Formula	Space group	Case	Method	Remark	Result
GaPSe3S	P1	at 600 K	r2SCAN+rVV10	-	median MFP of heat-carrying phonons 24 nm; median speed of heat-carrying phonons 2.1 km/s; median τ of heat-carrying phonons 11 ps
ordered Sc0.125Al0.875N	Cm	-	r2SCAN meta-GGA	-	one-dimensional root-mean-square displacement of nitrogen at 0 K 4.9 pm; one-dimensional root-mean-square displacement of nitrogen at 300 K 6.0 pm; one-dimensional root-mean-square displacement of aluminum at 0 K 4.2 pm; one-dimensional root-mean-square displacement of aluminum at 300 K 5.7 pm; one-dimensional root-mean-square displacement of scandium at 0 K 3.8 pm; one-dimensional root-mean-square displacement of scandium at 300 K 5.8 pm
Ba2BiCa2OSb	I4mm	-	r2SCAN with spin–orbit coupling	The undoped crystal's own electrons and holes change the coefficient by 10 μV/K or more up to 10¹⁹ per cm³ at 600 K and up to 10¹⁹ at 900 K, and the second set's often at heavier doping and lower temperature too. Those values hang on the gap, and on giving electrons and holes the same relaxation time. r2SCAN usually makes a gap too narrow. HSE06 gives these bands a gap of 0.39 eV	undoped thermopower S at 300 K with relaxation time inversely proportional to the DOS -148 μV K⁻¹; undoped thermopower S at 600 K with relaxation time inversely proportional to the DOS -93 μV K⁻¹; undoped thermopower S at 900 K with relaxation time inversely proportional to the DOS -63 μV K⁻¹
BaCaCr2O8	P-3m1	hole transport	HSE06 with spin–orbit coupling	-	thermopower at 900 K for a doping level of 1e+18 cm⁻³ 775 μV K⁻¹; thermopower at 900 K for a doping level of 1e+19 cm⁻³ 577 μV K⁻¹; thermopower at 900 K for a doping level of 1e+20 cm⁻³ 379 μV K⁻¹; thermopower at 900 K for a doping level of 1e+21 cm⁻³ 184 μV K⁻¹